## Ce_Zn at the 180° domain wall parallel to (21-30) in hexagonal wurtzite ZnO, an IDB* broken by a kink at every 2.5 cells, which steps forward by shifting these kinks along, carrying one defect of charge +2 on every 89 Å² of wall
HSE06 on r2SCAN+rVV10 geometries results
remark: not checked against measurements
barrier for the same area of wall without the defect: 0.486 eV

## Ti_Ga at the 180° domain wall parallel to (21-30) in hexagonal wurtzite GaN, an IDB* broken by a kink at every 2.5 cells, which steps forward by shifting these kinks along, carrying one defect of charge +1 on every 87 Å² of wall
PBEsol on r2SCAN+rVV10 geometries results
remark: not checked against measurements
barrier for the same area of wall without the defect: 1.095 eV